| formula | space group | case | theory | remark | result |
|---|---|---|---|---|---|
| tungsten ditelluride | - | tellurium-site selenium in a sheet, 12.5% Se-doped | TPSS | doubtful | ionization potential 4.86 eV |
| YIr2B2 (010) surface | Fddd, #70 | 9.2 Å thin film | SevenNet-0 (machine-learned potential) | - | surface energy per unit area 1.29 J m-2 |
| K8Na3LiP4 | Imm2 | - | PET-OMat-S+D3(BJ) (machine-learned potential) | - | frequency of the highest optical mode at Γ in the computed cell 277.1 cm⁻¹; mixing energy relative to K2NaP and K2LiP in the P63/mmc structure 5.992 meV/atom |
| Ni2V2O7 | C2/m | N substituting for O (2-fold site), 1 in 21 | DFT (LDA) | doubtful: the moment doesn't fit the electron count, so bands are partly filled on this k-mesh | total magnetic moment per cell 11.38 Bohr magnetons; largest local magnetic moment (spin contribution) 1.495 Bohr magnetons |
| Zr5AlSn3 | P63/mcm | Pb substituting for Al, 1 in 4 | AM05 | doubtful: it includes the strain energy of another functional's geometry | substitution energy 0.82 eV |
| Pb5S2I6 | C2/m, #12 | free-standing 2D crystal, 2L | r2SCAN+rVV10 | - | CBM depth below vacuum 3.86 eV |
| T2-Ta5B2Si | I4/mcm | neutral Si-on-B antisite, 32-atom cell, from the pure elements | DFT-PBEsol | - | energy of formation 0.51 eV |
| ordered Hf0.25Zr0.75Bi | Pmmn, #59 | - | DFT-HSE06 | - | electronic DOS in a window of about ±0.4 eV centered on the Fermi energy 0.476 states/eV per atom |